Simulation summary

formula & case & functional & remark & log10 of the net rate per site in s⁻¹ at 150 °C, ignoring competing reactions & log10 of the net rate per site in s⁻¹ at 250 °C, ignoring competing reactions & log10 of the net rate per site in s⁻¹ at 350 °C, ignoring competing reactions \\
\hline
amorphous HfO$_2$ with 6.7 OH/nm² & reaction O-H* + Hf(OiPr)4 → O-Hf(OiPr)3* + iPrOH (Hf(OiPr)4 = tetraisopropoxohafnium) at a full inhibitor layer of aniline (bound by aniline + OH* → C6H6N* + H2O; 4.2 per nm²), less one molecule per cell,, 1.19 nm² cell, gas at 10 Pa & transition-state theory on optB88-vdW//r2SCAN+rVV10 & not checked against measurements; a surface atom is drawn up, over an unknown barrier; crowded by its periodic images; from a constrained structure, not a true saddle; one patch of a glass that a learned potential made; the true top may be higher; with estimated vibrations & -1.3 & -1.6 & -2.2 \\